| Compound | Space group | Functional | Remark | Energy of mixing from CaMgGe and CaPbGe in the F-43m structure [meV/atom] |
|---|---|---|---|---|
| cubic Ca4MgPb3Ge4 | P-43m, cubic | SevenNet-l3i5 (machine-learned potential) | doubtful: the cell and its end members may not have kept one structure | -5.084 |